Simulation summary

formula; symmetry; functional; unit-cell parameter a [Å]; unit-cell parameter c [Å]; crystallographic density Dx [g/cm3]; average nearest-neighbour interatomic distance [Å]; experimental value
Cu3N; P6322; DFT (r2SCAN); 4.761; 4.408; 7.856; 1.974; Cu3N (Pm-3m): density 5.84 g/cm³ (298 K)